| Compound | System | Theory | Remark | Core-level Mo 3d5/2 binding energy (from the Fermi level, calibrated to one measured line) [eV] | Core-level Mo 3d5/2 binding-energy shift (relative to the substrate's own line) [eV] |
|---|---|---|---|---|---|
| Mo(110) (clean surface) | surface Mo atom (bonded to 10 Mo, and to Mg of the adsorbate; 0.1 Å below the adsorbate-free surface's top heavy atom; one of 2 alike) beside intact adsorbed MgCp2, surface concentration Γ = 0.89 nm⁻² | RPBE ΔSCF on r²SCAN+rVV10 geometries | its lab check passed, but had no case like this; partly dissociated, with a bond stretched by over 18% | 227.46 | -0.43 |